K2LiAsS4 (Fddd, orthorhombic) by r²SCAN with spin–orbit coupling -> r2SCAN band gap with spin-orbit coupling 2.25 eV
Cs3RbK2As2 (P3m1) by r²SCAN with spin–orbit coupling -> r2SCAN band gap with spin-orbit coupling 0.41 eV
heidornite (Na2Ca3B5O8(SO4)2(OH)2Cl) by r²SCAN with spin–orbit coupling -> r2SCAN band gap with spin-orbit coupling 6.37 eV
CsTl3(SeO3)2 (P-3, trigonal) by r²SCAN with spin–orbit coupling -> r2SCAN band gap with spin-orbit coupling 2.86 eV
Pa2O3Br4 (C2/m) by r²SCAN with spin–orbit coupling -> r2SCAN band gap with spin-orbit coupling 1.86 eV
rubidium tetrafluoroberyllate (Pnma, orthorhombic) by r²SCAN with spin–orbit coupling -> r2SCAN band gap with spin-orbit coupling 7.88 eV
Sr2PO3N (Pnma) by r²SCAN with spin–orbit coupling -> r2SCAN band gap with spin-orbit coupling 4.44 eV
Fr2RbTaTe4 (I-42m, tetragonal) by r²SCAN with spin–orbit coupling -> r2SCAN band gap with spin-orbit coupling 1.58 eV
NaTl2AsF6 (Fm-3m) by r²SCAN with spin–orbit coupling -> r2SCAN band gap with spin-orbit coupling 3.74 eV
NaAcOBr2 (P4/nmm, tetragonal) by r²SCAN with spin–orbit coupling -> r2SCAN band gap with spin-orbit coupling 4.69 eV
Ra3ZnGe2O8 (P-3m1) by r²SCAN with spin–orbit coupling -> r2SCAN band gap with spin-orbit coupling 3.60 eV
Li2SiF6 (P42/mnm) by r²SCAN with spin–orbit coupling -> r2SCAN band gap with spin-orbit coupling 9.37 eV
CsRbK2OI2 (I4mm, tetragonal) by r²SCAN with spin–orbit coupling -> r2SCAN band gap with spin-orbit coupling 1.86 eV
TlBiSnS3 (P2_1/m, monoclinic) by r²SCAN with spin–orbit coupling -> r2SCAN band gap with spin-orbit coupling 0.75 eV
Ba5P4 (Pnma) by r²SCAN with spin–orbit coupling -> r2SCAN band gap with spin-orbit coupling 1.19 eV
Ca2SeS (P4/nmm, tetragonal) by r²SCAN with spin–orbit coupling -> r2SCAN band gap with spin-orbit coupling 2.46 eV